Calculated properties

compound; case; theory; remark; electron affinity (EA) [eV]
ordered W0.5Mo0.5S2; atomically thin sheet, in-plane uniaxial ε = -1%, ⊥ shortest lattice translation; vdW-DF-cx; -; 4.2
ZrPtS2Se2; atomically thin sheet, -0.75% in-plane biaxial strain; PBEsol; doubtful; 4.7
ZrSSe; atomically thin sheet; PBE; -; 5.1
gallium telluride GaTe; atomically thin sheet, +2% in-plane biaxial strain; r²SCAN; -; 3.8
VS2; sheet; PBE; -; 5.9
In6TeSSe4; atomically thin sheet, in-plane uniaxial ε = +0.8%, ⊥ shortest lattice translation; r²SCAN; doubtful; 4.2
Ga3Te2Se; sheet, +1.5% biaxial strain in its plane; PBE; doubtful; 4.0
ordered SnS1.5Se0.5; atomically thin sheet; LDA; doubtful; 5.5
indium chloride InCl3; atomically thin sheet, lattice fixed to that of InBr3; PBEsol; -; 4.7
GeSb2Te4; atomically thin sheet; HSE06; -; 4.0
lead telluride PbTe; atomically thin sheet, lattice fixed to that of SnTe; HSE06@PBE; -; 2.9
In2GaSe2S; atomically thin sheet, uniaxially strained by -1.5% along a shortest lattice vector; PBEsol; -; 4.4
ordered Hf0.5Zr0.5SSe; atomically thin sheet, +1% in-plane biaxial strain; PBEsol; -; 5.2
ordered InSe0.5S0.5; atomically thin sheet, -1.2% in-plane biaxial strain; PBEsol; doubtful; 4.4
lead bismuth telluride PbBi2Te4; atomically thin sheet; PBE; -; 4.4
CrOBr; atomically thin sheet; HSEsol; doubtful: the step to a band edge, which was taken from another method's bands, may not hold here; 4.2
Sb2S3; atomically thin sheet, +1% in-plane biaxial strain; PW91; -; 4.9
zinc chloride ZnCl2; atomically thin sheet; AM05; -; 2.9
ordered ZrSe1.5S1.5; atomically thin sheet, +1% in-plane biaxial strain; LDA; doubtful; 4.9
InSe; sheet; PBEsol; -; 4.4
BiSbSe2Te; atomically thin sheet; r2SCAN+D4; -; 4.6
tungsten molybdenum sulfide WMo2S6; atomically thin sheet; SCAN; -; 4.1
thallium iodide TlI; atomically thin sheet; SCAN; -; 2.5
HfSnSSe3; atomically thin sheet, +3% in-plane biaxial strain; PBEsol; doubtful; 5.9
ordered BiSbSe0.5TeS1.5; atomically thin sheet; PBE; -; 4.9
Bi2Sb4Se6Te3; atomically thin sheet, -2.4% in-plane biaxial strain; HSE06@PBE; -; 4.3
indium sulfide InS; atomically thin sheet; r²SCAN; -; 3.6
zirconium sulfide ZrS2; atomically thin sheet; HSE06@PBE; -; 4.8
GaS; sheet, +0.75% uniaxial strain in its plane, at right angles to a shortest lattice vector; PBE+SOC; -; 3.7
ordered MoS1.5Te0.5; atomically thin sheet; PBE; -; 4.0
W3S4Se2; atomically thin sheet; LDA; doubtful; 3.6
ordered W0.5Mo0.5Te2; atomically thin sheet; PBEsol; -; 3.7